Q: What does r²SCAN give for the (110) surface of MgZrRhIn (F-43m) (11.6 Å film)?
A: The theoretical VBM–CBM gap is 0.00 eV.

Task: estimate the GGA-PBEsol result for Ti2InAl (P4/mmm, No. 123).
Answer: theoretical VBM–CBM gap 0.00 eV